IrB (P-6m2): calculated and measured properties

Lattice constant c
- calculated, PBEsol: 2.696 Å
- calculated, r2SCAN: 2.7 Å
- experiment: 2.823 Å (WC type)

Lattice constant a
- calculated, r2SCAN: 3.033 Å
- calculated, PBEsol: 3.018 Å
- experiment: 2.815 Å (WC type)